Computed values

r2SCAN gives an O atom (bonded to 1 In and 2 Ga at 1.84 to 2.20 Å) in amorphous In-Ga-Zn oxide (In:Ga:Zn = 1:1:2) (defect-free, quenched sample 5) (remark: such values missed their lab check; a learned potential made the glass) a C_Q (e²qQ/h) of ¹⁷O of 5.12 MHz and a quadrupolar asymmetry parameter η_Q of 0.53.

G₀W₀@r2SCAN + r2SCAN relaxation energies predicts that Mo at an interstitial site in zinc-blende AlAs [F-43m, No. 216] (remark: a lower state may be missing; less sure for a partly filled d or f shell; not converged with the cell's size; not checked against measurements) has a (+/0) defect level above the top of the valence band of 1.17 eV.

r2SCAN predicts that an O atom (bonded to 2 In and 2 Ga at 1.96 to 2.34 Å) in amorphous InGaZnO4 (defect-free, quenched sample 5) (remark: such values missed their lab check; a learned potential made the glass) has a C_Q (e²qQ/h) of ¹⁷O of 2.73 MHz and a quadrupolar asymmetry parameter η_Q of 0.48.

r2SCAN gives an Y substitutional on Si in zinc-blende GeSi (ordered supercell, defect charge +1, Y displaced from the lattice site after relaxation) (remark: rough, as its electronic state depends on the k-points; sensitive to a small gap between the defect's levels) a smallest eigenvalue of the on-site force-constant matrix of Y of 4.2 eV/Å², an Y self-force constant in the principal direction of intermediate stiffness of 6.9 eV/Å² and a largest eigenvalue of the on-site force-constant matrix of Y of 13.9 eV/Å².

r2SCAN predicts that Ge-substituted R3m InGaZnO4 (In-site fraction 6.25%, dopant density 7.7×10²⁰ cm⁻³) (Ga/Zn layer-ordered crystal, periodic neutral dopants, pristine r2SCAN cell, no SOC) (remark: not checked against measurements) has a ratio of free-electron concentration to dopant concentration of 1.

RPBE//r2SCAN+rVV10 gives the removal of one surface atom as Mo(g) on F-adsorbed Mo(110) (θ = 3.6 F/nm², initially adsorbate-free surface) (0.84 nm² supercell) (remark: not checked against measurements; an upper bound) a minimum removal energy over the sites sampled, any ligands coming from the surface of 6.49 eV.

r2SCAN+rVV10//rev-vdW-DF2 predicts that the reaction SiH2OCH(CH2N(CH3)2)(CH3)* → dmap* + SiH2* on Ni(111) (dmap: 1-dimethylamino-2-propoxide) (remark: the same calculation in rev-vdW-DF2 missed its lab check) has a reaction barrier measured from the adsorbed reactant of 0.79 eV.

ωB97M-V/C-PCM//B3LYP-D4 gives the aqueous cleavage of the Ge-Sn bond of Ge(OH)3-SnH3 (a cluster model of GeSn) by F⁻ (3 further explicit waters, etchant at 1 mol/L, associative path) (remark: this method missed its lab check) a Gibbs energy at 25 °C of the third reaction intermediate (bond broken, new group bonded to the center) minus that of the separated reactants of 58.7 kJ mol⁻¹, a relative Gibbs energy of TS4 (hydrogen transfer, 25 °C, separated reactants taken as zero) of 78.6 kJ mol⁻¹ and a Gibbs free energy of the product complex relative to the separated reactants at 25 °C of 8.4 kJ mol⁻¹.